Computed values

The reaction MoO2Cl2 → MoO2Cl* + Cl* on aminated monoclinic HfO2(001) surface with 3.8 NH2 and 3.8 OH groups per nm² (all in bridging sites) (cell footprint 1.06 nm²) was studied in rev-vdW-DF2//r2SCAN+rVV10 (remark: r2SCAN+rVV10 missed its lab check on barriers; a lower path may exist; the slab has a lower form), where its reaction barrier from the adsorbed state equals 0.74 eV and its transition-state energy relative to the separated reactants equals -0.78 eV. The reaction Ru(tmm)(CO)3 → RuC7H6O3* (in which the surface's O-H bond parts; Ru(tmm)(CO)3 = tricarbonyl(trimethylenemethane)ruthenium) on hydroxylated hexagonal La2O3(0001), with 10.0 OH per nm² (1.20 nm² cell, gas at 10 Pa) was studied in transition-state theory on ωB97M-V//r2SCAN+rVV10 (remark: r2SCAN+rVV10 missed its lab check on sticking probabilities; includes a rearrangement of the surface; the slab has a lower form; the surface has many forms, and lower ones may exist), where its Arrhenius activation energy for reaction from the adsorbed state (250 °C) equals 0.72 eV, its log10(k/s⁻¹) from the adsorbed state at 250 °C equals 5.0 and its log10 of the forward turnover frequency in s⁻¹ at 250 °C, neglecting the reverse reaction equals -1.8. WOCl4 adsorbed on a full inhibitor layer of butanethiol (bound by BuSH → C4H9S* + ½ H2; 6.1 per nm²) on clean W(110) (cell footprint 1.48 nm²) was studied in transition-state theory on rev-vdW-DF2//r2SCAN+rVV10 (remark: not checked against measurements; the adsorbed precursor is ionized, so this holds only at about one per cell; with estimated vibrations), where its kB T² d ln k_des/dT for molecular desorption at 400 °C equals 1.03 eV, its base-10 logarithm of the rate constant for desorption of the intact molecule in s⁻¹ at 250 °C equals 6.8, its base-10 logarithm of the rate constant for desorption of the intact molecule in s⁻¹ at 400 °C equals 9.0 and its base-10 logarithm of the rate constant for desorption of the intact molecule in s⁻¹ at 550 °C equals 10.4. The reaction [C4H9S]* + MoO2(acac)2 → acac* + [C4H9S]MoO2(acac) (MoO2(acac)2 = bis(acetylacetonato)dioxomolybdenum) at a full inhibitor layer of butanethiol (bound by BuSH → C4H9S* + ½ H2; 5.6 per nm²) on bare TiN(100) (1.78 nm² cell, gas at 10 Pa) was studied in transition-state theory on r2SCAN+rVV10 (remark: not checked against measurements; from a constrained structure, not a true saddle; its electronic state is in doubt; the final products' energy is unknown; the reference layer relaxed to a lower form; with estimated vibrations), where its log10 of the net rate per site in s⁻¹ at 150 °C, ignoring competing reactions equals -72.6, its log10 of the net rate per site in s⁻¹ at 250 °C, ignoring competing reactions equals -59.8 and its log10 of the net rate per site in s⁻¹ at 350 °C, ignoring competing reactions equals -51.1. Within r2SCAN+rVV10, H2O adsorbed on a full inhibitor layer of butyltrihydroxysilane (bound by Si(nBu)(OH)3 + NH2* → SiC4H11O3* + NH3; 3.4 per nm²) on amorphous Si3N4 with 4.3×10¹⁴ cm⁻² NH2 and 4.3×10¹⁴ cm⁻² NH (cell footprint 1.16 nm²) (remark: one patch of a glass that a learned potential made; the slab has a lower form) is found to have a change in the cell's dipole moment on adsorption (positive if its positive end points outward) of -0.10 e Å, a shift in the adsorption energy due to zero-point vibrations of 0.11 eV and a harmonic ΔS of adsorption at 250 °C and 1 bar of -153 J/(mol K). The reaction MoCl5 → MoCl5* (between the inhibitors) at a full inhibitor layer of bis(dimethylamino)dimethylsilane (bound by SiMe2(NMe2)2 + H* → SiC4H12N* + C2H7N; 1.8 per nm²) on amorphous Al2O3 with 7.2 OH/nm² (at a gas pressure of 10 Pa, in a 1.11 nm² simulation cell) was studied in transition-state theory on HSE06-D3(BJ)//r2SCAN+rVV10 (remark: not checked against measurements; from a constrained structure, not a true saddle; its electronic state is in doubt; one patch of a glass that a learned potential made; the slab has a lower form; the top may be a constrained point on the way into the layer; with estimated vibrations), where its Arrhenius activation energy for reaction from the adsorbed state (400 °C) equals 0.19 eV, its log10 of the reverse rate constant in s⁻¹ at 400 °C equals 0.6 and its log10 of the forward turnover frequency in s⁻¹ at 400 °C, neglecting the reverse reaction equals 2.1. Within ωB97M-V//r2SCAN+rVV10, the reaction O-H* + MoO2Cl2 → O-MoO2Cl* + HCl at a full inhibitor layer of phenylphosphonic acid (bound by PhPO3H2 + OH* → PC6H6O3* + H2O; 3.4 per nm²), less one molecule per cell, on amorphous SiO2 with 4.1 OH/nm² (cell footprint 1.45 nm²) (remark: not checked against measurements; one patch of a glass that a learned potential made; the slab has a lower form) is found to have a transition-state energy relative to the separated reactants of -0.05 eV, a reaction barrier from the adsorbed state of 1.43 eV, a reaction energy to the adsorbed products, relative to the separated reactants of -0.10 eV and an E(separated products) − E(separated reactants) of -0.06 eV. Within transition-state theory on r2SCAN+rVV10, the reaction Hf(NMe2)4 → C8H23HfN4* + H* (by C-H scission, on the surface's metal atoms; Hf(NMe2)4 = tetrakis(dimethylamido)hafnium) at a full inhibitor layer of ethanol (bound by EtOH → C2H5O* + ½ H2; 7.8 per nm²) on bare cubic TaN(100), distorted (1.54 nm² cell, gas at 10 Pa) (remark: not checked against measurements; from a constrained structure, not a true saddle; its electronic state is in doubt; the final products' energy is unknown; the ideal slab's distortion is peculiar to this cell; with estimated vibrations) is found to have a log10 of the net rate per site in s⁻¹ at 150 °C, ignoring competing reactions of -57.7, a log10 of the net rate per site in s⁻¹ at 250 °C, ignoring competing reactions of -48.3 and a log10 of the net rate per site in s⁻¹ at 350 °C, ignoring competing reactions of -42.0. The reaction [C4H11O3Si]* + HfCl4 → Cl* + [C4H11O3Si]HfCl3* at a full inhibitor layer of butyltrihydroxysilane (bound by Si(nBu)(OH)3 → SiC4H11O3* + ½ H2; 5.1 per nm²), less one molecule per cell, on bare Ru(0001) (1.57 nm² cell) was studied in r2SCAN+rVV10 (remark: not checked against measurements; the reference layer relaxed to a lower form), where its reaction energy to the adsorbed products, relative to the separated reactants equals -0.85 eV. Bis(N,N'-diisopropylacetamidinato)manganese adsorbed on clean Cu(111) (cell footprint 1.48 nm²) was studied in transition-state theory on rev-vdW-DF2//r2SCAN+rVV10 (remark: this method missed its lab check on desorption; crowded by its periodic images; the adsorbed molecule has a nearly broken bond), where its kB T² d ln k_des/dT for molecular desorption at 250 °C equals 1.80 eV, its base-10 logarithm of the rate constant for desorption of the intact molecule in s⁻¹ at 150 °C equals 1.0, its base-10 logarithm of the rate constant for desorption of the intact molecule in s⁻¹ at 250 °C equals 5.2, its base-10 logarithm of the rate constant for desorption of the intact molecule in s⁻¹ at 350 °C equals 7.9 and its base-10 logarithm of the rate constant for desorption of the intact molecule in s⁻¹ at 450 °C equals 9.9. Within transition-state theory on rev-vdW-DF2//r2SCAN+rVV10, the reaction MoO2Cl2 → MoO2Cl* + Cl* on Mo(110)-(2×1)-O (0.5 ML, threefold hollow sites) (at a gas pressure of 10 Pa, in a 1.12 nm² simulation cell) (remark: this method missed its lab check on sticking probabilities; a bond of the adsorbed molecule is much longer than in the gas; a lower path may exist; its electronic state is in doubt; other bonds change too; the path was followed in a higher electronic state) is found to have a log10(k/s⁻¹) from the adsorbed state at 250 °C of 9.1. The reaction Ru(EtCp)2 → C14H17Ru* + H* (by C-H scission; Ru(EtCp)2 = bis(ethylcyclopentadienyl)ruthenium) at a full inhibitor layer of (dimethylamino)trimethylsilane (bound by SiMe3(NMe2) → SiC5H14N* + ½ H2; 2.0 per nm²), less one molecule per cell, on clean Rh(111) (at a gas pressure of 10 Pa, in a 0.99 nm² simulation cell) was studied in transition-state theory on rev-vdW-DF2//r2SCAN+rVV10 (remark: not checked against measurements; assumes that the H is carried off; crowded by its periodic images; its electronic state is in doubt; r2SCAN+rVV10's magnetism here may be an artefact; with estimated vibrations), where its log10 of the net rate per site in s⁻¹ at 150 °C, ignoring competing reactions equals 3.3, its log10 of the net rate per site in s⁻¹ at 250 °C, ignoring competing reactions equals 2.4 and its log10 of the net rate per site in s⁻¹ at 350 °C, ignoring competing reactions equals 1.8.